First-principles data

Compound, Case, Theory, Remark, "Zn 1s binding energy shift in the initial-state approximation, relative to the Zn mean in the pristine film [eV]", "Zn 1s binding energy shift without final-state effects, relative to the same atom in the absence of the defect [eV]"
amorphous InGaZnO4 (cooled at 3 K/ps), "Zn atom (bonded to 3 O; to 4 O without the defect; 2.54 Å from the defect) at interstitial H (charge -1; as a hydroxyl; nearest metals Zn at 2.5 Å, Zn at 2.6 Å, Ga at 2.7 Å, Zn at 2.8 Å and Ga at 3.2 Å)", r2SCAN, "not checked against measurements; a learned potential made the glass; metals trap two of the electrons, and in HSE06 such forms are almost never as stable as charge +1; includes a lasting rearrangement of the glass; without the cell's charged background, about 0.2 eV higher per unit of positive charge; with the core hole its sign may differ", 0.90, 0.76
amorphous In-Ga-Zn oxide (In:Ga:Zn = 1:1:2), "Zn atom (bonded to 5 O; 3.92 Å from the defect) at an O vacancy holding one H (charge +1; as H on metal; the missing O was bonded to 2 In and 2 Zn; nearest metals In at 1.9 Å, Zn at 2.5 Å, In at 2.6 Å, Zn at 3.0 Å and Zn at 3.4 Å)", r2SCAN, "not checked against measurements; a learned potential made the glass; without the cell's charged background, about 0.2 eV higher per unit of positive charge; with the core hole its sign may differ", 0.10, 0.11
In-Zn-O in the amorphous phase (In:Zn at. ratio 1:3), "Zn atom (bonded to 4 O; 2.49 Å from the defect) at interstitial H (charge -1; as a hydroxyl; nearest metals Zn at 2.3 Å, Zn at 2.3 Å, Zn at 2.4 Å, Zn at 2.5 Å and Zn at 2.7 Å)", r2SCAN, "not checked against measurements; a learned potential made the glass; it may ionize in a larger cell; metals trap two of the electrons, and in HSE06 such forms are almost never as stable as charge +1; includes a lasting rearrangement of the glass; without the cell's charged background, about 0.2 eV higher per unit of positive charge; with the core hole its sign may differ", -0.42, -0.17